the reaction TaBr2* + H* → TaBr* + HBr* on Al-terminated Al3Ta(110) was studied in RPBE//rev-vdW-DF2 (remark: this method puts whole depositions too far uphill), where its surface reaction energy ΔE, each adsorbate in its own cell equals 1.51 eV. Within r2SCAN+rVV10//rev-vdW-DF2, the elementary step CHCHO* + O* → CCHO* + OH* on Mo(321) (remark: not checked against measurements) is found to have a surface reaction energy ΔE, each adsorbate in its own cell of 0.06 eV. Within optB88-vdW//r2SCAN+rVV10, the reaction WCl5 → WCl4* + Cl* on clean TiN(100) surface (1.16 nm² periodic slab model) (remark: not checked against measurements) is found to have a reaction energy to the adsorbed products, relative to the separated reactants of -5.43 eV. Within r2SCAN+rVV10//rev-vdW-DF2, the reaction Sc(Me-amd)Cp2* → Sc(cyclo[CCHCHCHCH])(Me-amd)(Cp)* + H* on Al/Sc-terminated Al3Sc(111) (Me-amd: N,N'-dimethylacetamidinate) (remark: this method puts whole depositions too far uphill) is found to have a surface reaction energy ΔE, each adsorbate in its own cell of -1.16 eV. dissociation of adsorbed NiF2 into adsorbed NiF and an adsorbed F atom on Ni-terminated δ-Ni2Si(100) (axes b < a < c) was studied in r2SCAN+rVV10//rev-vdW-DF2 (remark: this method puts whole depositions too far uphill; a pose with a barely broken bond is lower), where its surface reaction energy ΔE, each adsorbate in its own cell equals -0.54 eV. Within RPBE//rev-vdW-DF2, the reaction TiF4* + SiCl3* → TiF3* + SiCl3F* on Si-terminated C49-TiSi2(021) (axes a < c < b) (remark: this method puts whole depositions too far uphill; the surface itself rearranges) is found to have a surface reaction energy ΔE, each adsorbate in its own cell of 0.02 eV. the reaction Ru(C6H6)(tmm)* → Ru(tmm)* + C6H6* on Ru(0001) (tmm: trimethylenemethane) was studied in RPBE//rev-vdW-DF2 (remark: this method puts whole depositions too far uphill), where its surface reaction energy ΔE, each adsorbate in its own cell equals -1.77 eV. SiBr2I2* → SiBrI2* + Br* on the Si-terminated (10-11) surface of hexagonal MoSi2 was studied in r2SCAN+rVV10//rev-vdW-DF2 (remark: not checked against measurements; the surface itself rearranges), where its surface reaction energy ΔE, each adsorbate in its own cell equals -1.52 eV. Within RPBE//rev-vdW-DF2, Rh(CH3)Cl2(a) → RhCl2(a) + CH3(a), RhAl(110), Al/Rh termination (remark: this method puts whole depositions too far uphill) is found to have a surface reaction energy ΔE, each adsorbate in its own cell of -0.15 eV. The reaction Cl* + H* → HCl(g) (recombinative desorption) at neighbouring atoms of two dimers in one row (Si-Cl and Si-H) on otherwise clean Si0.5Ge0.5(001)-(2×1) coherently strained to Si (−2.0% strain) (2.36 nm² simulation cell) was studied in RPBE//r2SCAN+rVV10 (remark: not checked against measurements; one random arrangement of the alloy), where its net reaction energy to the desorbed, separated products equals 2.02 eV, its reaction energy ΔE before by-product desorption, products adsorbed equals 2.02 eV and its product desorption energy equals 0.01 eV. the dissociation of adsorbed PH3 into adsorbed PH2 and H on the Al/Co-terminated CoAl(110) surface was studied in RPBE//rev-vdW-DF2 (remark: not checked against measurements), where its surface reaction energy ΔE, each adsorbate in its own cell equals -0.97 eV. Within rev-vdW-DF2, HCO(ads) → CH(ads) + O(ads) on the Cu(111) surface (remark: not checked against measurements) is found to have a surface reaction energy ΔE, each adsorbate in its own cell of 0.60 eV. Within rev-vdW-DF2, cleavage of NH2* into NH* and H* on Ir(111) with 7.8 NH per nm² preadsorbed (periodic surface cell of 1.03 square nanometres) (remark: not checked against measurements) is found to have a surface reaction energy ΔE, each adsorbate in its own cell of 0.38 eV. Within r2SCAN+rVV10//rev-vdW-DF2, the cleavage of chain-like *C6 into 2 *CCC on the Al-terminated (110) facet of Al3Ti (chain-C6: a chain of bare carbon atoms) (remark: not checked against measurements) is found to have a surface reaction energy ΔE, each adsorbate in its own cell of -2.04 eV. The reaction MoO2Cl2 → MoOCl2(H)* + O* (in which the surface's Si-Si bond parts, with what it took from the surface in brackets) on Si(100)-(2×1) with one Si–OH and one Si–H per dimer and all Si–OH sites along the same edge of the row (1.18 nm² periodic slab model) was studied in rev-vdW-DF2//r2SCAN+rVV10 (remark: not checked against measurements; other bonds change too), where its reaction energy to the adsorbed products, relative to the separated reactants equals -1.81 eV. the reaction Ir(Me-amd)(CO)* → Ir(Me-amd)* + CO* on Al/Ir-terminated IrAl(110) (Me-amd: N,N'-dimethylacetamidinate) was studied in RPBE//rev-vdW-DF2 (remark: this method puts whole depositions too far uphill), where its surface reaction energy ΔE, each adsorbate in its own cell equals -0.18 eV. Within r2SCAN+rVV10, the reaction RuCpEt(CO)2 → C9H9O2Ru* + H* (by C-H scission; RuCpEt(CO)2 = dicarbonyl(cyclopentadienyl)(ethyl)ruthenium) on native copper oxide modeled as Cu2O(100) with 5.6 bridging OH nm⁻² (1.43 nm² periodic slab model) (remark: not checked against measurements) is found to have a ΔE_rxn (separated reactants → adsorbed products, surface annealed) of -0.78 eV. Within r2SCAN+rVV10//rev-vdW-DF2, the reaction MoO(NH)* → MoON* + H* on Mo/N-terminated β-Mo2N(001) (remark: this method puts whole depositions too far uphill) is found to have a surface reaction energy ΔE, each adsorbate in its own cell of 0.62 eV. the surface reaction BH(ads) → B(ads) + H(ads) on Rh(211) was studied in rev-vdW-DF2 (remark: not checked against measurements), where its surface reaction energy ΔE, each adsorbate in its own cell equals -0.29 eV. Within optB88-vdW//rev-vdW-DF2, the surface reaction COOH(a) → CO(a) + OH(a) on (Sc,Si)-terminated ScSi(010) in the c < a < b axis convention (remark: not checked against measurements; the program warned about an electronic state) is found to have a surface reaction energy ΔE, each adsorbate in its own cell of -1.42 eV. Within rev-vdW-DF2//r2SCAN+rVV10, the reaction [C4H10O3P]H* + Hf(NMe2)4 → [C4H10O3P]Hf(NMe2)3* + HNMe2 (Hf(NMe2)4 = tetrakis(dimethylamido)hafnium) at a full inhibitor layer of butylphosphonic acid (bound by BuPO3H2 + OH* → PC4H10O3* + H2O; 3.3 per nm²) on amorphous HfO2 with 6.7 OH/nm² (1.19 nm² periodic slab model) (remark: not checked against measurements; one patch of a glass that a learned potential made; the separated products may be too high) is found to have an overall energy change of reaction from isolated reactants to isolated products of -0.63 eV. SiBr3I_ads → SiBr3_ads + I_ads on silicon-terminated TaSi2(10-12) was studied in RPBE//rev-vdW-DF2 (remark: not checked against measurements; the surface itself rearranges), where its surface reaction energy ΔE, each adsorbate in its own cell equals -0.96 eV. The etch step *OH + *OH → *O + H2O(g) (H2O forming from OH and a neighbouring OH; once the site has reacted with 2 HF) on bare rutile TiO2(110) (1.15 nm² cell) was studied in rev-vdW-DF2//r2SCAN+rVV10 (remark: not checked against measurements; other bonds change too; sensitive to the slab's thickness; the initial surface may have a lower form), where its ΔEr to the separated products at the best site found equals 1.00 eV. the fragmentation of the adsorbed aluminum amidinate Al(Me-amd)(CH3) into Al(Me-amd)* + CH3* on NiAl(110) terminated by a layer of aluminum and nickel atoms (Me-amd: N,N'-dimethylacetamidinate) was studied in optB88-vdW//rev-vdW-DF2 (remark: this method puts whole depositions too far uphill), where its surface reaction energy ΔE, each adsorbate in its own cell equals 0.74 eV.